Simulation summary

DFT (r2SCAN) predicts that tetragonal NaCdOF [P4/nmm, tetragonal] has a magnetic moment of 0.00 μB per atom.